Calculated properties

Compound	Case	Functional	Remark	Result
amorphous In-Ga-Zn oxide (In:Ga:Zn = 2:3:1)	Ga atom (neighbours O at 1.84, 2.00, 2.03 and 2.10 Å; H at 1.61 Å; nearest metal In at 3.08 Å; 1.61 Å from the defect) at an O vacancy holding one H (charge +1; as H on metal; the missing O was bonded to 1 In and 2 Ga; nearest metals Ga at 1.8 Å, In at 2.2 Å, Ga at 2.9 Å, Ga at 3.4 Å and Ga at 3.6 Å)	HSE06 on r²SCAN geometries	such values missed their lab check; a learned potential made the glass; includes a lasting rearrangement of the glass	quadrupole coupling C_Q of ⁷¹Ga -28.8 MHz; field-gradient asymmetry η 0.38
bare, unpassivated amorphous InGaZnO4	C atom (in C6H15O3Si; bonded to 3 H and C; one of 3 alike) of reacted Si(OEt)4 (split into C6H15O3Si (on O and Zn) and C2H5O (on Zn)), adsorbed at a surface density of 0.86 × 10¹⁴ per cm²	r²SCAN+rVV10	one small patch, and a learned potential made the glass; other products may be lower	bond length C-H 1.09 Å; bond length C-C 1.51 Å; height above the adsorbate-free surface's top heavy atom 0.8 Å
dehydrated a-SiO2 (strained, exposed Si sites, 1.4 free OH nm⁻²)	C atom (bonded to 3 H and C) of intact adsorbed BuPO3H2, adsorbed at a surface density of 0.69 × 10¹⁴ per cm²	HSE06 ΔSCF on r²SCAN+rVV10 geometries	not checked against measurements; one small patch, and a learned potential made the glass; the surface is metastable, as it has a lower form; at best metastable, as a reacted form is lower	core-level C 1s binding-energy shift (relative to C bonded to 3 H and C in gaseous BuPO3H2) 0.22 eV
neutral Zr atom interacting with a neutral Ag atom in vacuum	lowest-energy state found, separate α and β spatial orbitals	scalar-relativistic r²SCAN	-	expectation value of S² (0.7 Å apart) 3.79; expectation value of S² (0.8 Å apart) 3.79; expectation value of S² (0.9 Å apart) 3.79; expectation value of S² (1 Å apart) 3.79; expectation value of S² (1.1 Å apart) 3.78; expectation value of S² (1.2 Å apart) 3.78
V_O near the Al2O3/Al0.25Ga0.75N(0001) interface	3.9 Å into amorphous Al2O3 from interface 2 (N face, (000-1), of Al0.25Ga0.75N), site bonded to 4 Al	DFT-HSE06	one site in one model	net spin moment (charge state +1) 1 μB; shortest distance across the vacancy, Al-Al (charge state +1) 2.95 Å; largest Hirshfeld spin of one atom, on Al (charge state +1) 0.18 μB
substitutional Ni at the Si site 0.4 Å below the Sc-terminated ScSi(010) surface	axes c < a < b	r²SCAN+rVV10 on rescaled rev-vdW-DF2 geometries	the same calculation in rev-vdW-DF2 missed its lab check on pure metals	substitution energy (Ni taken from ferromagnetic solid Ni, Si returned to solid Si) 0.72 eV
Cl/Si(001)-(2×1) with rebonded SB-type steps	reaction GeH2(g) + Cl* → GeH2Cl* (insertion in a surface bond) at a surface Si atom that is rebonded to a step, surface cell area 4.73 nm²	r²SCAN+rVV10	-	zero-point correction to the activation barrier (from the adsorbed state) -0.02 eV; zero-point correction to the transition-state energy (relative to the separated reactants) 0.11 eV; zero-point correction to the adsorption energy before reaction 0.13 eV; zero-point correction to the reaction energy (from the separated reactants to the product) 0.15 eV
gaseous BaF	name: barium monofluoride	CCSD(T)//ωB97X-D3(BJ)	not checked against measurements	vertical ionization energy 4.81 eV; adiabatic ionization energy 4.78 eV; vertical electron affinity 0.81 eV; adiabatic electron affinity 0.85 eV; anion vertical detachment energy 0.86 eV